Within DFT-r2SCAN, Ti6CO2 (space group Pnnm) is found to have an ε′(633 nm) of 4.3 and an optical dielectric constant (imaginary part, 633 nm) of 18.
Within DFT-r2SCAN, trigonal MgIr$_2$O$_6$ (space group P321, no. 150) is found to have a formation energy of -1.26 eV atom⁻¹.
Within DFT-r2SCAN, hexagonal Cr$_2$Cu$_3$Sb$_4$ (space group P6$_3$/mmc, no. 194) is found to have a mean Bader atomic volume of chromium of 11.4 Å^3, a mean Bader atomic volume of copper of 13.9 Å^3 and a mean Bader atomic volume of antimony of 25.5 Å^3.
tetragonal BrCs2I5Ti (space group I4mm, no. 107) was studied in r2SCAN+rVV10, where its volume per atom equals 40.2 Å³/atom.
Within r2SCAN+U shifted to the HSE06 gap, KU(PO4)2 (space group R-3) is found to have a static refractive index n(0) of 1.73, an electronic contribution to the dielectric constant of 3.01, a refractive index at a wavelength of 589 nm of 1.77, a zero-frequency electronic birefringence Δn(0) of 0.032, a birefringence Δn at 589 nm of 0.036 and an Abbe no. of 26.
Within DFT-r2SCAN, monoclinic K$_2$TaH$_7$ (space group C2/c, no. 15) is found to have an n-type DOS effective mass of 8.8 m_0, an effective density of states in the conduction band at 300 K of 6.6e+20 cm^-3, a CB1–CB2 separation of 0.00 eV, a hole mass of 1.7 m_0, a hole DOS effective mass of 3.1 m_0 and an effective density of states at the valence band edge at 300 K of 1.4e+20 cm^-3.
hexagonal ordered Ba$_{0.5}$Ca$_{0.5}$As (space group P-62m, no. 189) was studied in r2SCAN+rVV10, where its volume per atom equals 31.0 Å³/atom.
Within DFT-r2SCAN, hexagonal La$_6$IrGe$_2$ (space group P-62m, no. 189) is found to have a free-carrier plasma energy without interband screening of 2.34 eV, a lowest plasmon frequency of 11.68 eV, a plasmonic FOM (−Re ε/Im ε) at 633 nm of 0.09, a solar energy absorption of an opaque layer of 43 %, a T$_{lum}$ (film thickness 10 nm) of 29 % and a width of the hyperbolic frequency range of 0.00 eV.
hexagonal dilithium peroxide (Li$_2$O$_2$) (space group P-62m, no. 189) was studied in r2SCAN + spin-orbit coupling, where its valence-band spin-splitting energy equals 0.00 meV and its conduction-band spin splitting Δ$_c$ equals 0.00 meV.
Within DFT-r2SCAN, monoclinic Sr$_2$PdIn$_2$ (space group C2/m, no. 12) is found to have a volume-normalised absorption cross-section of a small spherical particle in water over 400–700 nm of 33 μm²/μm³ and a volume-normalised absorption cross-section of a small spherical particle in water over 700–1350 nm of 5.7 μm²/μm³.
Within DFT-r2SCAN, rhombohedral La-Mg-Au-Sn compound LaMgAu4Sn2 (space group R-3m, no. 166) is found to have an elastic modulus c$_{11}$ of 125 GPa, an elastic modulus c$_{12}$ of 69.9 GPa, an elastic modulus c$_{13}$ of 61.6 GPa, an elastic modulus c$_{33}$ of 92.5 GPa, an elastic modulus c$_{44}$ of 5.6 GPa and an elastic modulus c$_{14}$ of -9.0 GPa.
Within r2SCAN+rVV10, monoclinic NaSr$_2$CeS$_4$ (space group P2/m, no. 10) is found to have a maximum spin moment within an atomic sphere of 1.00 μ_B.
Within DFT-r2SCAN, orthorhombic Rh$_3$PtGa$_2$ (space group Pmc2$_1$, no. 26) is found to have a ħω_p of 2.71 eV, an rms electron group velocity at E$_F$ of 2.47 ×10⁵ m/s, a ρ$_{0λ}$ product of 17.9 ×10⁻¹⁶ Ω m², a minimum plasma frequency of 2.39 eV, an ω$_p$,max of 3.04 eV and a best-axis ρλ of 14.4 ×10⁻¹⁶ Ω m².
MoZnSn4 (space group I4/mcm) was studied in DFT-r2SCAN, where its bulk resistivity times mean free path along the axis where the product is largest equals 26.3 ×10⁻¹⁶ Ω m² and its spin polarization of the current equals -25 %.
monoclinic K$_3$U$_2$TiS$_6$ (space group C2/m, no. 12) was studied in DFT-r2SCAN, where its ħω_p equals 1.32 eV, its rms electron group velocity at E$_F$ equals 2.60 ×10⁵ m/s, its ρ$_{0λ}$ product equals 76.7 ×10⁻¹⁶ Ω m², its minimum plasma frequency equals 0.29 eV, its ω$_p$,max equals 1.63 eV and its best-axis ρλ equals 50.7 ×10⁻¹⁶ Ω m².
orthorhombic BaSm$_2$NiO$_5$ (space group Immm, no. 71) was studied in r2SCAN+U, where its maximum atomic-sphere spin moment excluding 4f moments equals 1.61 μ_B.